DFT results

With r2SCAN+rVV10, we obtain for a (310)-oriented ordered ZnSnAs1.5P0.5 surface (C2, #5) a surface energy γ of 0.91 J/m2.

With DFT (r2SCAN), we obtain for the (40-1) surface of Ga2Ti7O6 (C2/m) a surface energy γ of 1.30 J/m2.

With DFT (r2SCAN), we obtain for the (20-21) surface of YCuAl (P-62m) a surface energy γ of 1.44 J/m2.

With DFT (r2SCAN), we obtain for a (331)-oriented pyrochlore La2Hf2O7 surface a surface energy γ of 1.33 J/m2.